Computed values

Calculations on Hf8Sb3As in Amm2 with PBEsol yield a cell volume per atom of 20.7 A^3/atom.
Calculations on neutral v(Sc) (10-fold site) in Sc4InS2 in Cmcm (28-atom supercell) with PBEsol (remark: doubtful: it relaxed to a cell whose proportions differ from the given one's by over 8%) yield a DOS near E_F (about ±0.4 eV) of 0.663 states/eV per atom.
Calculations on neutral v(La) in LaAg4Sn in F-43m (vs. pure elements, 24 atoms/cell) with HSE06 (remark: doubtful: it includes the strain energy of another functional's geometry) yield a formation energy of 1.44 eV.
Calculations on MgAl4O7 in C2/c with HSE12 yield a calculated max. energy gap near E_F of 6.695 eV and a calculated E_LUMO − E_HOMO of 6.695 eV.
With r²SCAN, we obtain for Pd3Te2 in R32 a ΔH_f of -0.41 eV atom⁻¹.
Calculations on the (11-20) surface of TlCrVI6 in P312 (14.2 Å film) with PBEsol yield an E_vac − E_CBM of 4.81 eV.
Calculations on Mg15BeC32 in Immm with HSE06 yield a lattice constant a of 9.903 angstrom, a lattice constant b of 10.95 angstrom and a c lattice constant of 11.12 angstrom.
With TM, we obtain for Ca2N2S in C2/c (remark: doubtful: it includes the strain energy of another functional's geometry) a ΔH_f of -1.20 eV atom⁻¹.
With r²SCAN, we obtain for a neutral O interstitial in Mo6PtAl in P-4m2 (32-atom cell, from the pure elements) a formation energy of 0.10 eV.
With PBEsol, we obtain for a 2D slab of ZrTi2Sn2Se10 a calculated max. energy gap near E_F of 0.202 eV and a calculated E_LUMO − E_HOMO of 0.202 eV.
Calculations on the (100) face of Hg3Zn2Te5 in Imm2 (film thickness 6.7 Å) with optB88-vdW yield a calculated min. direct gap of 1.248 eV.
Calculations on the (110) face of TiNbVSn in F-43m (film thickness 4.5 Å) with r²SCAN (remark: doubtful) yield an average nearest-neighbor distance of 2.642 angstrom, a separation of the film's two opposite outermost atomic planes of 3.036 angstrom and a separation of the closest pair of atoms of 2.554 angstrom.
With r2SCAN+rVV10, we obtain for neutral v(Ni) in Sc2NiGa in P4/mmm (32-atom supercell) a DOS near E_F (about ±0.4 eV) of 0.576 states/eV per atom.
With r²SCAN, we obtain for the (100) face of RbNa4I5 in C2/m (film thickness 13.4 Å) an E_vac − E_CBM of 2.21 eV.
Calculations on the (100) surface of BaUTe4 in C2/m (6.1 Å film) with r²SCAN (remark: doubtful) yield a total magnetic moment per atom of 0.39 μ_B/atom.
Calculations on the (010) surface of Sc3GaAlN5 in Imm2 (6.6 Å film) with SevenNet-l3i5 (machine-learned potential) yield a surface energy per unit area of 0.94 J/m^2.